First-principles data

IrPtGeSi (010) surface (space group Pmc2_1, no. 26), 12.2-Å-thick slab by MACE-MPA-0 (machine-learned potential) -> surface energy γ 1.7 J m-2